DFT results

compound & space group & case & method & remark & result \\
\hline
Ca4MgAu & F-43m & - & MACE-MPA-0 (machine-learned potential) & - & formation energy per atom -0.37 eV atom⁻¹ \\
LiTaO$_2$ & P6$_3$/mmc & - & HSE06 & doubtful: it includes the strain energy of another functional's geometry & formation energy per atom -2.50 eV atom⁻¹ \\
Rh2O3(II)-type aluminium oxide & - & indium dopant on an aluminum site (InAl), 1 out of 16 & HSE06 & - & substitution energy E$_{sub}$ 4.67 eV \\
Ir$_5$Rh$_4$(001) surface & Immm & t$_{film}$ = 11.4 Å & MACE-MPA-0 (machine-learned potential) & - & surface energy 2.81 J/m² \\
CaAuAl & Pnma & neutral missing calcium atom (VCa), vs. pure elements, 24 atoms/cell & SevenNet-l3i5 (machine-learned potential) & - & defect formation energy 2.07 eV \\
Ni2InBi & P-6m2 & neutral Bi vacancy (site 1 of 2), 36-atom cell & r²SCAN+SOC & - & density of states N(E) averaged over approximately E$_F$ ± 0.4 eV 0.655 states/eV per atom \\
NaP (sodium monophosphide) & P2$_1$2$_1$2$_1$ & (001) slab, t$_{film}$ = 5.0 Å & HSE06 & - & calculated direct band gap 1.788 eV \\
ScAgAl & P-62c & - & HSE06 & - & formation energy per atom -0.40 eV atom⁻¹ \\
Ba2AgO3 & Immm & N substituting for O (next to 2 Ag), 1 in 15 & HSE06 & doubtful: the cells may differ in a second way, such as a distortion that only some of them made, so their differences needn't come from the stated change & substitution energy E$_{sub}$ 3.99 eV \\
Rb$_2$LiAs & Cmcm & - & PET-MAD-S 1.6+D3(BJ) (machine-learned potential) & without LO-TO splitting & highest-frequency Γ mode without LO–TO splitting 497 cm^-1 \\
Sr$_2$MgGa$_3$Sn$_4$ & C222 & - & PBEsol & - & density of states N(E) averaged over approximately E$_F$ ± 0.4 eV 0.389 states/eV per atom \\
YbPd3Pt2 & Cmmm & - & r2SCAN & doubtful: two programs disagree under PBEsol & formation energy per atom -0.60 eV atom⁻¹ \\